Calculated properties

Compound; Space group; System; Method; Remark; Result
LaYCuZn; F-43m; -; AM05; -; "density of states N(E) averaged over approximately E_F ± 0.2 eV 0.989 states/eV per atom; mean Fermi speed 3.211 10⁵ m/s"
Ba3 Se6 Ti2; I4/mmm; with the lattice vectors of Ba3Ti2S6; MACE-MPA-0 (machine-learned potential); without LO-TO splitting; maximum zone-center phonon frequency (no LO-TO splitting) 288 1/cm
Ca1 In1 Mg1; P4/nmm; P = 4 GPa; r²SCAN; -; density of states N(E) averaged over approximately E_F ± 0.2 eV 0.370 states/eV per atom
Cd3 Se3 Te1 Zn1; Pm; -2.4% biaxial strain parallel to (010); r²SCAN; without LO-TO splitting; maximum zone-center phonon frequency (no LO-TO splitting) 220 1/cm
Cr1 Cu1 Nb2; Fm-3m; -; DFT-LDA; -; V/N 14 Å³/atom
Co1 Ir1 Pt4; C2/m; -; AM05; -; "density of states N(E) averaged over approximately E_F ± 0.4 eV 1.298 states/eV per atom; near-E_F spin polarization -20.77 %; largest local spin magnetic moment μ_spin 1.978 Bohr magnetons"
Au1 Mg2 Ni1; P4/mmm; -; GGA-PBEsol; -; "density of states N(E) averaged over approximately E_F ± 0.2 eV 0.460 states/eV per atom; mean Fermi speed 6.972 10⁵ m/s; polycrystalline shear modulus in the Voigt-Reuss-Hill approximation 28.76 GPa; Young's modulus (Voigt–Reuss–Hill average) 78.34 GPa; c11 147.6 GPa; c12 39.56 GPa"
Au3 Ca1 Si1; I4mm; -; PET-OMat-S (machine-learned potential); -; "c44 14.45 GPa; Poisson's ratio ν_H in the Hill approximation 0.432; aggregate compressional wave velocity V_P 3.056 km s⁻¹; polycrystalline shear wave velocity 1.059 km s⁻¹; Debye temperature (elastic) 130.4 K"
Al2 Ga1 Lu1 O6; R3m; -; MACE-MPA-0 (machine-learned potential); -; V/N 11 Å³/atom
LaNi2Si; R-3m; -; rev-vdW-DF2; doubtful: the average over energy may be far from the value at the Fermi level itself, and can even change the other way; density of states N(E) averaged over approximately E_F ± 0.2 eV 0.698 states/eV per atom
ZrS3; P21/m; -; rev-vdW-DF2; -; lowest zone-center optical phonon frequency (negative if imaginary) 77.51 1/cm
Ca1 Ra1 Se1 Te1; R3m; -; r2SCAN+D3(BJ)-ATM; -; calculated energy gap 2.1 eV
ZrRh2; P63/mmc; -; SevenNet-0 (machine-learned potential); -; "c44 7.48 GPa; Poisson's ratio ν_H in the Hill approximation 0.450; aggregate compressional wave velocity V_P 4.506 km s⁻¹; polycrystalline shear wave velocity 1.360 km s⁻¹; Debye temperature (elastic) 181.2 K"
Ga1 Ge2 O7 Sc1; C2; -; GGA-PBEsol; -; "lowest zone-center optical phonon frequency (negative if imaginary) -25.95 1/cm; mean clamped-ion dielectric constant 3.957; long-wavelength refractive index n_∞ averaged over polarisation directions 1.989"
Li1 Mo1 Ti1 Zr1; F-43m; -; r²SCAN; -; V/N 17 Å³/atom
F1 H2 Na3; P-3m1; -; vdW-DF-cx; -; formation energy per atom -1.2 eV per atom
Cu1 Gd1 O2; P63/mmc; -3% biaxial strain parallel to (0001); rigid-ion Morse (force field); doubtful: it relaxed to a cell whose proportions differ from the given one's by over 8%; "elastic strain energy 14.27 meV per atom; mean in-plane stress σ_∥ (positive = tensile) -5.070 GPa"
La3YO; Pm-3m; at 1 GPa; SCAN+rVV10; -; density of states N(E) averaged over approximately E_F ± 0.2 eV 0.750 states/eV per atom
Ag1 Au1 Ca1 Mg1; F-43m; -; r²SCAN; -; "mass per unit volume 7.281 g/cm^3; ⟨d_NN⟩ 3.013 Å; lattice constant a 6.958 Å; mean Mg-site bond distance (CN = 8) 3.013 Å"
Al2 As3 Ga1; C222; -; GGA-PBEsol; doubtful; "mean clamped-ion dielectric constant 10.80; long-wavelength refractive index n_∞ averaged over polarisation directions 3.287"
Ag1 Ga3; P4/mmm; -; HSE; -; incompressibility 64 GPa
Cd2 S1 Se3 Sn2; P3m1; -; GGA-PBEsol; -; calculated direct gap E_g,dir 1.035 eV
Nb7 Pt1; P4/mmm; -; SG4; -; incompressibility 204 GPa
Ag1 Br6 Na2 Tl1; R3; -; r²SCAN; -; "mass per unit volume 4.697 g/cm^3; ⟨d_NN⟩ 2.814 Å; lattice constant a 7.269 Å; lattice parameter c 19.41 Å; average nearest-neighbor distance around Br (CN = 4) 2.901 Å"
Ge1 Ti2 Zn1; P4/mmm; -; PBEsol+DMFT; -; "largest lasting magnetic moment of any d shell in the paramagnetic regime 0.248 Bohr magnetons; largest equal-time local magnetic moment of any d shell 1.672 Bohr magnetons; m*/m_band 1.278"
In4 Ir1 Pt1 Sr2; Amm2; -; HSEsol; -; calculated energy gap 0.0 eV
HfAg2; P4/nmm; at 2.5 GPa; r²SCAN; -; "lattice constant a 3.140 Å; lattice parameter c 11.27 Å; mass per unit volume 11.78 g/cm^3; ⟨d_NN⟩ 2.877 Å; shortest bond length from Ag to its first coordination sphere 2.827 Å; longest Ag–X distance (X = first-shell neighbor) 3.504 Å"
Al1 Li1 Te2; P-3m1; -; GGA-PBEsol; without LO-TO splitting; maximum zone-center phonon frequency (no LO-TO splitting) 347 1/cm
Ba2 N1 Pt1 Zn1; P4/mmm; -; HSE; -; calculated energy gap 0.0 eV
Cu1 F2 Na1; R-3m; -; DFT-LDA; doubtful: it includes the strain energy of another functional's geometry; formation energy per atom -2.0 eV per atom
Pb2ZnSe2Te; P-3m1; -; PET-MAD-S 1.6 (machine-learned potential); -; lowest zone-center optical phonon frequency (negative if imaginary) -39.44 1/cm
Al2 Ir3 Ta1; P4/mmm; -; optPBE-vdW; without LO-TO splitting; maximum zone-center phonon frequency (no LO-TO splitting) 384 1/cm